Calculated properties

ordered MgTe0.5Se0.5 [R3m] was studied in DD-RSH-CAM with spin-orbit coupling, where its computed DD-RSH-CAM minimum direct gap minus fundamental gap equals 0.00 eV.
Within DD-RSH-CAM with spin-orbit coupling, ilmenite NaSbO3 [R-3] is found to have a computed DD-RSH-CAM minimum direct gap minus fundamental gap of 0.11 eV.